First-principles data

According to spin-polarized r2SCAN+rVV10 on geometries relaxed without spin, a shorted capacitor of polar (Pca21) Hf0.5Zr0.5O2 (001) between Ti-ended TiN(111) electrodes (8 cation planes thick, ordered alloy, rock-salt TiN strained to fit the film, abrupt single-domain model, polarization counted from cubic fluorite, with 1/2 N added for each outermost cation at its top interface, at the bottom electrode) (remark: the same calculation in r2SCAN+rVV10 missed its lab check; a band edge is near the Fermi level in r2SCAN+rVV10, so carriers may spill into the film; electrons in the film probably pin an interface's barrier; includes any change in the interface's bonding) has a change in electron Schottky barrier height on polarization reversal (P away from minus toward the electrode) of 0.42 eV.